Simulation summary

At the r²SCAN+rVV10 level, a substrate-free ZrO₂ film 6 cation layers thick, cut parallel to the (110) plane of the tetragonal P42/nmc crystal (hkl for a 3.6 × 3.6 × 5.2 Å cell, 1 O_ads (peroxo) per 26 Å² cell per side) (remark: not checked against measurements; it may have no barrier to the lower form; only metastable; the k-mesh can miss a band edge) shows a mean ionization potential (IP) of the top and bottom surfaces of 7.26 eV, an electron affinity E_vac − E_C (avg. of both sides) of 3.51 eV and a calculated E_gap (counting any surface states) of 3.8 eV.
At the one-shot HSE06 on r²SCAN+rVV10 orbitals and geometries level, a free-standing (100) film of 8 cation layers cut from anatase (I41/amd) TiO2 (in-plane lattice relaxed, with areas as cut, bare) (remark: not checked against measurements; the k-mesh can miss a band edge) shows a mean ionization potential (IP) of the top and bottom surfaces of 8.08 eV.
At the HSE06 on r²SCAN+rVV10 geometries level, an unsupported 8-cation-layer (010) slab cleaved from ferroelectric o-HfO₂ (Pca21) (polarization along c, fluorine substituted for oxygen 2:1 on both surfaces, 2 O replaced per surface per 26 Å² cell) (remark: not checked against measurements; the k-mesh can miss a band edge) shows a mean ionization potential (IP) of the top and bottom surfaces of 8.38 eV, an electron affinity E_vac − E_C (avg. of both sides) of 2.46 eV and a calculated E_gap (counting any surface states) of 5.9 eV.
At the one-shot HSE06 on r²SCAN+rVV10 orbitals and geometries level, a substrate-free Hf₀.₅Zr₀.₅O₂ film 2 cation layers thick, cut parallel to the (001) plane of the tetragonal P42/nmc crystal (indexing cell: 3.6 × 3.6 × 5.2 Å, cation order: alternating Hf/Zr planes, H₂O coverage: 2 per 26 Å² cell on each face) (remark: not checked against measurements; the film left that phase as it relaxed, and what it became depends on the search; sensitive to the arrangement of H; the k-mesh can miss a band edge) shows a mean ionization potential (IP) of the top and bottom surfaces of 6.49 eV, an electron affinity E_vac − E_C (avg. of both sides) of 0.57 eV and a calculated E_gap (counting any surface states) of 5.9 eV.